[LAK on r²SCAN geometries] amorphous InGaZnO₄, O atom (bonded to 2 In and 1 Ga; 3.88 Å from the defect) at an O vacancy holding one H (charge +1; as H on metal; the missing O was bonded to 1 Ga and 2 Zn; nearest metals Ga at 1.7 Å, Zn at 2.2 Å, Zn at 2.3 Å, Ga at 3.2 Å and Ga at 3.4 Å) (remark: such values missed their lab check; a learned potential made the glass): C_Q (e²qQ/h) of ¹⁷O = -4.62 MHz